DFT results

Within PBEsol, trigonal YGaN$_{2}$ (P3m1) (on the lattice of YAlN2) is found to have a C$_{33}$ of 206.8 GPa, a C$_{44}$ of 22.59 GPa, a Poisson's ratio from the Hill-averaged bulk and shear moduli of 0.393, a polycrystalline longitudinal elastic wave velocity v$_{l}$ of 5.945 km s⁻¹, a transverse wave speed c$_{T}$ in a polycrystalline solid of 2.494 km s⁻¹ and a Debye temperature from elastic wave velocities of 347.7 K.

tetragonal Hf$_{4}$PtCu (P4/mmm) was studied in r2SCAN-L, where its ΔE$_{f}$ equals -0.4 eV/atom.

Within HSE12s, GaB3N3P (R3m) is found to have a calculated smallest valence-to-conduction band gap at the same k-point of 2.213 eV and a harmonic average of the effective mass of holes over crystal directions of 0.341 m_0.

cubic LaIn$_{2}$ (Fd$\bar{3}$m) was studied in PBEsol, where its cell volume per atom equals 26 A^3/atom.